Computed values

baddeleyite-type hafnium(IV) oxide, Ta$_\text{Hf}$-Y$_\text{Hf}$ associate, charge +1, spin 1/2, about C1 symmetry, nucleus: Hf with 7 O at 2.03 to 2.29 Å, 2.14 Å from the atom with the most spin by DD-PBE0 on HSE06 geometries (remark: the isotropic part lacks core polarization) → Hf-177 isotropic HFCC -17.3 MHz, axial part (A∥ − A$_{iso}$)/2 of the ¹⁷⁷Hf hyperfine tensor -0.77 MHz
hafnium zirconate [Pc], Al$_\text{Hf}$-Al$_\text{Zr}$ associate, polar orthorhombic phase, Hf and Zr in alternate (001) planes, charge -1, spin 1/2, about C1 symmetry, nucleus: Hf with 7 O at 2.00 to 2.42 Å, 2.42 Å from the atom with the most spin by r²SCAN on HSE06 geometries (remark: this charge is never the stable one; the isotropic part lacks core polarization) → Hf-177 isotropic HFCC -11.4 MHz, axial part (A∥ − A$_{iso}$)/2 of the ¹⁷⁷Hf hyperfine tensor -0.38 MHz